La on Zr's site next to Si on Zr's site in monoclinic ZrO2 (P21/c) (charge -1, atom: O with 3 Zr at 2.04 to 2.16 Å, 3.2 Å from the defect) was studied in PBEsol ΔSCF on r2SCAN geometries (remark: such values missed their lab check), where its O 1s core-level shift relative to the same site in the perfect crystal equals -1.02 eV and its O 1s core-level shift with respect to the site-averaged pristine bulk value equals -0.79 eV. An O atom (bonded to 1 H at 1.02 Å and 2 Si at 1.76 to 1.81 Å; bonded to the added H; 2.7 Å into the amorphous SiO2 from the interface at the Si face (0001) of 4H-SiC) at an O vacancy with added 2 H (charge +2; 1.2 Å into the amorphous SiO2 from the interface at the Si face (0001) of 4H-SiC) in a stack of SiO2 on the polar faces of 4H-SiC was studied in PBEsol ΔSCF on HSE06 geometries (remark: atoms' shifts narrowly missed their lab check; one small model of the interface; the passivant doesn't stay bonded at the defect), where its O 1s core-electron binding energy shift (ΔCEBE), zeroed at the interior average of the amorphous SiO2 film without the defect equals 2.39 eV, its O 1s core-level shift in the initial-state approximation, relative to the average for atoms inside the amorphous SiO2 in the absence of the defect equals 2.90 eV and its O 1s binding energy shift arising from final-state effects, relative to the average line inside the amorphous SiO2 in the absence of the defect equals -0.51 eV. Within PBEsol ΔSCF on r2SCAN+rVV10 geometries, an O atom (in a molecule with no bond to the surface; bonded to C and Hf) of intact adsorbed Hf(MeCp)2Me(OMe) on β-Si3N4(0001) (6.0 NH2/nm², 6.0 NH/nm²) (θ = 0.67 nm⁻²) (remark: not checked against measurements) is found to have a core-level O 1s binding-energy shift (relative to O bonded to C and Hf in gaseous Hf(MeCp)2Me(OMe)) of -1.11 eV. Within LAK ΔSCF on r2SCAN geometries, an O atom (neighbours Ga at 1.90 Å (which has 4 O), In at 2.15 Å (5 O), In at 2.17 Å (5 O)) in amorphous indium gallium zinc oxide with an atomic ratio of In:Ga:Zn = 10:1:1 (melt-quench model no. 7, without defects) (remark: not checked against measurements; a learned potential made the glass) is found to have an O 1s core-level binding energy shift relative to the O average in the defect-free film of 0.22 eV.